Calculated properties

Within DD-RSH-CAM, interstitial Mn in monoclinic HfO2 (space group P21/c) (remark: a lower state may be missing; less sure for a partly filled d or f shell; a charge may not be stable; the carriers may be the host's own; this method missed its lab check) is found to have a transition level above valence band (+4/+3) of 0.16 eV. Au_i in zircon-type hafnium(IV) silicate was studied in r²SCAN with HSE06 band edges (remark: a lower state may be missing; spin-orbit coupling matters here, and is left out; less sure for a partly filled d or f shell; the carriers may be the host's own; the host's gap may be too narrow), where its transition level above valence band (+2/+1) equals 1.69 eV, its transition level below conduction band (+2/+1) equals 5.56 eV, its transition level above valence band (+1/-1) equals 4.36 eV and its transition level below conduction band (+1/-1) equals 2.89 eV. Within DD-r²SCAN, C on B's site next to O on N's site in BN (space group F-43m) (in its lowest form at each charge) (remark: not checked against measurements) is found to have a transition level above valence band (0/-1) of 5.97 eV, a pressure coefficient of the transition level's height above the valence band (0/-1) of 28 meV/GPa and a pressure coefficient of the transition level's depth below the conduction band (0/-1) of -24 meV/GPa. C on Si's site next to interstitial H in alpha-quartz SiO2 (space group P3221) (net spin 0 μB at charge +1 and 1 μB at charge 0, in a metastable form at charge +1) was studied in HISS (remark: it has rearranged away from the named sites; one charge is never the lowest (negative U); this method missed its lab check), where its transition level above valence band (+1/0) equals 5.59 eV and its transition level below conduction band (+1/0) equals 3.38 eV. Within DD-RSH-CAM, Ta_i in paraguanajuatite (dibismuth triselenide) (remark: a lower state may be missing; spin-orbit coupling matters here, and is left out; less sure for a partly filled d or f shell; a charge may not be stable; this method missed its lab check) is found to have a transition level above valence band (+4/+3) of 0.61 eV and a transition level below conduction band (+4/+3) of 0.14 eV. B on Ge's site in alpha-quartz GeO2 (space group P3121) (net spin 1 μB at charge 0 and 0 μB at charge -1) was studied in HSE06, where its transition level above valence band (0/-1) equals 2.04 eV and its transition level below conduction band (0/-1) equals 3.55 eV. Within DD-RSH-CAM, a vanadium atom occupying an Al lattice site in cubic aluminium antimonide (remark: spin-orbit coupling matters here, and is left out; less sure for a partly filled d or f shell; this method missed its lab check) is found to have a transition level above valence band (0/-1) of 0.73 eV and a transition level below conduction band (0/-1) of 1.06 eV. Sc on Si's site next to vanadium (V, which isn't a vacancy) on Si's site in 4H-SiC (space group P63mc) (on the quasi-cubic site of Si and the quasi-cubic site of Si, net spin 0 μB at charge 0 and 1 μB at charge -1, in a metastable form at charge 0) was studied in DD-r²SCAN, where its transition level above valence band (0/-1) equals 1.71 eV and its transition level below conduction band (0/-1) equals 1.79 eV. Sc_Y in YAG (yttrium aluminium garnet) was studied in DD-RSH-CAM (remark: less sure for a partly filled d or f shell; the carriers may be the host's own; a charge may not be stable; the host's gap may be too wide), where its transition level above valence band (+2/0) equals 1.74 eV, its transition level below conduction band (+2/0) equals 6.34 eV, its transition level above valence band (0/-1) equals 7.28 eV and its transition level below conduction band (0/-1) equals 0.80 eV. Within HSE06, C on Se's site in cristobalite-like GeSe2 (space group I-42d) (remark: the host's gap may be too narrow) is found to have a transition level above valence band (+1/-1) of 0.85 eV and a transition level below conduction band (+1/-1) of 1.59 eV. B_i in GeAsSe (space group Pnna, orthorhombic) was studied in DD-RSH-CAM (remark: a lower state may be missing; the guest may have taken a host atom's site; a charge may not be stable; this method missed its lab check), where its transition level above valence band (+3/+1) equals 0.19 eV, its transition level above valence band (+1/0) equals 1.38 eV and its transition level below conduction band (+1/0) equals 1.08 eV. Within PBEsol on r²SCAN geometries, a single interstitial Ti atom in a-LaAlO3 (mean of per-cell minimum-energy sites) (remark: not checked against measurements; a learned potential made the glass; charge or spin leaves the guest in some cells; inside a band) is found to have a transition level above valence band (+1/0) of 3.77 eV. Pd_Ti in rutile titanium(IV) oxide (space group P4_2/mnm, tetragonal) (total magnetic moment 0 μB for q = 0 and 1 μB for q = -1) was studied in HISS (remark: depends on the cell's size; this method missed its lab check), where its transition level above valence band (0/-1) equals 2.21 eV and its transition level below conduction band (0/-1) equals 1.95 eV. Within HSE06, Ir_Zn in wurtzite zinc monoxide (space group P6_3mc, hexagonal) (total magnetic moment 0 μB for q = +3 and 1 μB for q = +2) is found to have a transition level above valence band (+3/+2) of 0.72 eV and a transition level below conduction band (+3/+2) of 1.83 eV. OH on S's site in free-standing monolayer 1T-HfS2 was studied in dielectric-dependent range-separated hybrid r²SCAN (remark: such values missed their lab check), where its transition level above valence band (+1/-1) equals 2.35 eV, its transition level below conduction band (+1/-1) equals 0.70 eV and its transition level relative to the vacuum level (+1/-1) equals -5.14 eV. Within DD-r²SCAN, Ta on Hf's site next to Y on Zr's site in HfZrO4 (space group Pc) (an ordered alloy, in its lowest form at each charge) (remark: not checked against measurements) is found to have a transition level above valence band (0/-1) of 5.15 eV, a pressure coefficient of the transition level's height above the valence band (0/-1) of 15 meV/GPa and a pressure coefficient of the transition level's depth below the conduction band (0/-1) of -2 meV/GPa. Within PBEsol on r²SCAN geometries, a single Co impurity atom in a bond-switched amorphous SiO2 network at ordinary density (mean of per-cell minimum-energy sites) (remark: not checked against measurements; the glass is a bond-switching model) is found to have a transition level above valence band (+2/+1) of 1.38 eV, a transition level above valence band (+1/0) of 3.13 eV and a transition level above valence band (0/-1) of 4.76 eV. Cl on As's site in InAl3As4 (space group P-43m) (an ordered alloy) was studied in r²SCAN with HSE06 band edges, where its transition level above valence band (+2/0) equals 1.22 eV and its transition level below conduction band (+2/0) equals 0.93 eV. The Si_Ga-Si_Ga complex in zinc-blende gallium monophosphide (lowest-energy structure taken separately for each charge) was studied in HSE06 (remark: the pair may not be bound; not checked against measurements), where its transition level above valence band (+2/+1) equals 1.71 eV, its pressure coefficient of the transition level's height above the valence band (+2/+1) equals -7 meV/GPa and its pressure coefficient of the transition level's depth below the conduction band (+2/+1) equals -13 meV/GPa. The Ca_Ga-Be_Ga complex in wurtzite gallium mononitride (space group P6_3mc, hexagonal) (total magnetic moment 1 μB for q = -1 and 0 μB for q = -2) was studied in r2SCAN (remark: the pair isn't bound at some charges; this method missed its lab check), where its transition level above valence band (-1/-2) equals 0.95 eV and its transition level below conduction band (-1/-2) equals 1.41 eV. Re_Al in Ga3AlP4 (space group P-43m, cubic) (ordered alloy) was studied in G0W0 from r²SCAN + r²SCAN relaxation energies (remark: spin-orbit coupling matters here, and is left out; less sure for a partly filled d or f shell; not converged with the cell's size; not checked against measurements), where its transition level above valence band (+1/0) equals 0.68 eV and its transition level above valence band (0/-1) equals 2.02 eV. Within r²SCAN with HSE06 band edges, C on Mg's site in rutile MgF2 (space group P42/mnm) (remark: an unsure finite-size correction; the host's gap may be too narrow) is found to have a transition level above valence band (-1/-2) of 7.00 eV and a transition level below conduction band (-1/-2) of 2.47 eV. tungsten interstitial in hydrogenated SiCN glass, 39 at.% hydrogen (mean of per-cell minimum-energy sites) was studied in PBEsol on r²SCAN geometries (remark: not checked against measurements; the glass is a bond-switching model; this method may prefer other sites; inside a band), where its transition level above valence band (+3/+2) equals -0.86 eV. Within DD-RSH-CAM, Be_Al in Al2SbAs (space group P-4m2, tetragonal) (ordered alloy) (remark: spin-orbit coupling matters here, and is left out; may be too deep; this method missed its lab check) is found to have a transition level above valence band (0/-1) of 0.28 eV and a transition level below conduction band (0/-1) of 1.15 eV.